Calculated properties

1. VMo7 [P4/mmm], Ta substituting for V, 1 in 4: PBEsol substitutional energy -0.01 eV
2. SrCaU2O8 [P2/m], substitutional Cl on the O site (site 2 of 4), 1-in-16 replacement: PBEsol total spin magnetic moment of the cell 1 μB, largest atomic spin magnetic moment 0.266 μB